Compound & Symmetry & Case & Functional & Result \\
\hline
tetragonal Zr$_2$Pt$_9$Sb & P4/mmm & recoil-free γ-ray resonance absorption by antimony-121 & r²SCAN & Sb IS vs. InSb 0.75 mm/s; eQV_zz(Sb) -2.48 mm/s; Sb-site V$_{zz}$ 5.66 ×10²¹ V/m²; Sb quadrupolar asymmetry parameter η$_Q$ 0.00 \\
cubic MgRuRhSn & F$\bar{4}$3m & - & r²SCAN & interband contribution to ε$_2$ at 3 eV 10; interband contribution to ε$_2$ at 5 eV 7.1 \\